Calculated properties

columbium carbide in No. 225, N hopping between interstitial positions | r2SCAN meta-GGA (remark: not checked against measurements; the barrier differs much at the rougher settings that chose the path) | migration barrier for diffusion in three dimensions (without zero-point energy): 1.06 eV | migration barrier for diffusion in three dimensions (with zero-point energy): 1.01 eV